r2SCAN+rVV10 predicts that SnSeS4 (P2/m) has a lowest optical phonon at the zone centre (negative if imaginary) of -87.40 cm⁻¹.
DFT-r2SCAN gives Cs2TeF4Cl2 (I4/mmm) a volume of 31.0 Å³/atom.
DFT-PBEsol predicts that V2Cr3 (I4/mmm) has a calculated band gap of 0.00 eV.
AM05 gives AgZn2 (P-3m1) a volume of 14.7 Å³/atom.
rigid-ion Morse (force field) predicts that ordered CaSi0.5Ge1.5O5 (P-1) has a transverse speed of sound in a polycrystal of 2.842 km/s and an elastic Debye temperature of 420.6 K.
DFT-HSE06 gives NiHfN2 (I41/amd) (remark: not the ground state; doubtful) an energy of formation of -0.72 eV/atom.
DFT-PBEsol predicts that Ti2TaWN4 (I4/mmm) has a density of 10.97 g/cm³, a mean distance to the nearest neighbour of 2.129 Å, a lattice constant a of 4.284 Å, a lattice constant c of 8.521 Å and a mean distance from the W site to its 6 nearest neighbours of 2.137 Å.
PET-OMAD-S (machine-learned potential) predicts that InAl5As3Bi3 (P3m1) has an energy of formation of -0.07 eV/atom.